{"compound": "A-La2O3", "system": "Al–Si defect pair (Al_La–Si_La), charge -1", "method": "r2SCAN", "net Bader charge of one lanthanum atom located 5.4 Å from the centre of the defect [e]": 2.08, "net Bader charge of one lanthanum atom located 5.7 Å from the centre of the defect [e]": 2.09}
{"compound": "additional lanthanum atom in the amorphous MgSiO3 matrix", "system": "charge +3, mean over cells", "method": "r2SCAN", "remark": "a learned potential made the glass", "Bader charge of lanthanum (La) at the saddle point of the diffusion hop [e]": 2.20, "net spin moment at the migration saddle point [μB]": 0.0, "minimum La–neighbour separation at the saddle point of the migration path [Å]": 2.25, "E_strain of the glass (transition state of migration) [eV]": 6.25}
{"compound": "ZrB2", "space_group": "P6/mmm, No. 191", "system": "La on the Zr site (La_Zr)", "method": "r2SCAN", "Bader charge on La [e]": 1.20, "μ(La) [μB]": 0, "relaxation volume [Å³]": 11.7, "minimum La-B distance [Å]": 2.63, "minimum La-Zr distance [Å]": 3.18}